Simulation summary

Calculations on Mo9Mn3C4 (P63/mmc) with r2SCAN yield a bulk elastic modulus of 186 GPa.
With r2SCAN+rVV10, we obtain for Pb₉TiO₁₁ (P4, #75) a bulk elastic modulus of 34 GPa.
Calculations on Sr3Mo2O7 (C2/c) with r2SCAN+U yield a bulk elastic modulus of 146 GPa.
Calculations on Ag₂MgSnTe₄ (I4̄2m, #121) with r2SCAN+rVV10 yield a bulk elastic modulus of 43 GPa.